Compound & Space group & System & Method & Isotropic part of the surface stress tensor (positive for tension) [N/m] \\
\hline
bcc elemental rubidium & - & (110) slab, terminated by Rb over Rb & r2SCAN & 0.0 \\
Ca₅Pt₄Au & P4/mmm & (001) slab, terminated by a half layer of Au over Ca & r2SCAN & 0.1 \\